Computed values

* monoclinic Ta3Nb3As5P (Cm, no. 8): LAK (remark: doubtful: it includes the strain energy of another functional's geometry) excess enthalpy over a mechanical mixture of Cm TaNbP2 and Cm TaNbAs2 5.421 meV/atom